Simulation summary

When PbAs<sub>2</sub>Te<sub>4</sub> in C2/m, no. 12 is calculated with the RPA on the rivals' mixture (on r²SCAN's orbitals), the energy above the rivals' mixture by the RPA is 56 meV per atom.
We ran the RPA on the rivals' mixture (on r²SCAN's orbitals) on Na7BiMg2HgTeO12 in P2 and found that its energy above the rivals' mixture by the RPA is 28 meV per atom.